DFT results

PtAl3 in Pnma, (100) surface, 13.7 Å film
functional: hybrid DFT (HSE06)
electron work function: 4.26 eV

hexagonal Rh2Mg in #194, (10-10) facet, 13.2-Å-thick slab
functional: r²SCAN+rVV10
electron work function: 4.12 eV

monoclinic Zn3Rh2Ca4 in #12, (001) facet, 13.1-Å-thick slab
functional: DFT (PBEsol)
electron work function: 2.81 eV

SrTaIr in P4/nmm, (100) surface, 6.8 Å film
functional: MVS
electron work function: 3.26 eV

Pt5Al in P4/mmm, (110) surface, 9.8 Å film
functional: DFT (PBEsol)
electron work function: 5.40 eV

monoclinic Zr8CN2 in #12, (010) facet, 11.5-Å-thick slab
functional: DFT (r2SCAN)
electron work function: 3.02 eV

monoclinic Nb4Ti in #12, (100) facet, 20.2-Å-thick slab
functional: SG4
electron work function: 3.64 eV

MoMn2Al, (110) film, about 8 Å thick, with Sn for the outermost Al
functional: DFT (LDA)
electron work function: 4.41 eV

trigonal Ga2Cu2ScMg in #164, (11-20) facet, 8.5-Å-thick slab
functional: hybrid DFT (HSE06)
electron work function: 4.16 eV

LaCaS2, (110) film, thickness ≈ 12 Å, indexed as {100} in the underlying cubic cell, Pb substituted for the outermost Ca
functional: hybrid DFT (HSE06)
electron work function: 1.88 eV

C14 Laves phase Cd2Yb, (10-10) facet, 15.4-Å-thick slab
functional: DFT (r2SCAN)
electron work function: 3.28 eV

trigonal GePbC in #164, (11-20) facet, 7.7-Å-thick slab
functional: DFT (PBEsol)
electron work function: 4.32 eV

rhombohedral CuAgF6 in #148, (11-20) facet, 10.5-Å-thick slab
functional: DFT (PBEsol)
electron work function: 8.79 eV

hexagonal IrRu5 in #189, (10-10) facet, 12.1-Å-thick slab
functional: hybrid DFT (HSE06)
electron work function: 4.37 eV

TiHf2Se2Te4, sheet
functional: DFT (PBEsol)
electron work function: 4.96 eV

FeNi5 in Cmmm, (010) surface, 10.4 Å film
functional: DFT (r2SCAN)
electron work function: 4.70 eV

Zr4TiIn3 in I4/mmm, (100) surface, 10.8 Å film
functional: DFT (LDA)
electron work function: 4.09 eV

Co3Al4 in R-3m, (0001) surface, 12.8 Å film
functional: DFT (r2SCAN)
electron work function: 4.51 eV

tetragonal PdSrSb in #109, (100) facet, 9.0-Å-thick slab
functional: DFT (PBEsol)
electron work function: 3.55 eV

NbSiC2 in Pmn21, (100) surface, 4.8 Å film
functional: hybrid DFT (HSE06)
electron work function: 4.37 eV

monoclinic InPt5 in #12, (100) facet, 9.2-Å-thick slab
functional: hybrid DFT (HSE06)
electron work function: 5.35 eV

Sr3Ga4 in Immm, (100) surface, 4.3 Å film
functional: DFT (r2SCAN)
electron work function: 2.55 eV

ZnCu2PdY4, (11-20) film, around 7 Å thick, {110} surface in the parent cubic setting
functional: DFT (r2SCAN)
electron work function: 3.33 eV

LaYP2 in R-3m, (11-20) surface, 10.2 Å film
functional: DFT (LDA)
electron work function: 3.77 eV

trigonal CuAg8 in #162, (0001) facet, 20.8-Å-thick slab
functional: hybrid DFT (HSE06)
electron work function: 4.22 eV

rhombohedral Ga2In2PSb3 in #166, (11-20) facet, 9.9-Å-thick slab
functional: DFT (r2SCAN)
electron work function: 4.43 eV

monoclinic In2CuSb2 in #14, (001) facet, 8.4-Å-thick slab
functional: DFT (PBEsol)
electron work function: 4.18 eV

orthorhombic Zn5PtY6 in #65, (010) facet, 14.9-Å-thick slab
functional: HSE12s
electron work function: 3.58 eV

tetragonal ordered Ta1.5Nb0.5Mo in #123, (110) facet, 6.8-Å-thick slab
functional: SG4
electron work function: 4.60 eV

tetragonal PdSc2Si2 in #127, (100) facet, 12.6-Å-thick slab
functional: TM
electron work function: 3.64 eV

orthorhombic ordered MoS1.5Te0.5 in #26, sheet, 3 monolayers
functional: TASK
remark: doubtful
electron work function: 5.99 eV

hexagonal MnTaGe in #189, (10-10) facet, 5.6-Å-thick slab
functional: DFT (r2SCAN)
remark: doubtful
electron work function: 4.27 eV